Simulation summary

[at 0 K, the Pockels tensor] CsI4 [P21/c]: largest clamped Pockels coefficient r = 0.00 pm/V, largest clamped n³r over the permittivity along the field = 0.00 pm/V, clamped n³r in the best direction = 0.0 pm/V
[at 0 K, r2SCAN] Mg₅TaO₃N₃ [P1]: largest clamped Pockels coefficient r = 120.69 pm/V, largest clamped n³r = 1691.1 pm/V, largest clamped n³r over the permittivity along the field = 23.59 pm/V
[at 0 K, r2SCAN] calcium hafnium oxide [R3c]: largest clamped Pockels coefficient r = 6.92 pm/V, clamped n³r in the best direction = 53.4 pm/V, largest clamped n³r over the permittivity along the field = 2.42 pm/V
[at 0 K, PBEsol] CaAl₂O(BO₃)₂ [R32]: largest clamped Pockels coefficient r = 1.39 pm/V, largest clamped n³r = 5.8 pm/V, largest clamped n³r over the permittivity along the field = 0.98 pm/V